| formula | case | method | remark | log10 of the reaction probability per collision from the gas (300 °C, if the layer doesn't block it) |
|---|---|---|---|---|
| the reaction AlH3(N(CH3)3)* → AlH2(N(CH3)3)* + H* on Al/Ir-terminated IrAl(110) precovered with 2.9 CH2CHCH2 per nm² | 1.02 nm² cell | harmonic transition-state theory on optB88-vdW//rev-vdW-DF2 | the same calculation in rev-vdW-DF2 missed its lab check on clean surfaces' barriers; only an estimate, as no saddle converged; may be too fast, as any rise to the separated fragments isn't counted | 0.0 |
| step H₂O₂* → OOH* + H* on hfac-precovered Rh(111) (1.3 hfac/nm²) | 1.57 nm² cell, hfac: hexafluoroacetylacetonate | harmonic transition-state theory on RPBE//rev-vdW-DF2 | any barrier to entering the layer is left out; only an estimate, as no saddle converged; may be too fast, as any rise to the separated fragments isn't counted; a reactant or product has no intact minimum | -9.7 |
| adsorbed Al(C₂H₅)₃ splitting into adsorbed Al(C₂H₅)₂ and adsorbed C₂H₅ on the Al-terminated (110) facet of Al₃Ti, precovered with 2.9 N(CH₃)₂ nm⁻² | 1.4 nm² surface supercell | harmonic transition-state theory on optB88-vdW//rev-vdW-DF2 | the same calculation in rev-vdW-DF2 missed its lab check on clean surfaces' barriers; any barrier to entering the layer is left out; may be too fast, as any rise to the separated fragments isn't counted | -4.0 |
| H abstraction from N₂H₄* forming NH₂NH* and H* on Mo(110) functionalized with 2.3 acac per nm² | 1.75 nm² cell, acac: acetylacetonate | harmonic transition-state theory on rev-vdW-DF2 | this method missed its lab check on clean surfaces' barriers; the layer has a lower arrangement that the search missed; any barrier to entering the layer is left out | 0.0 |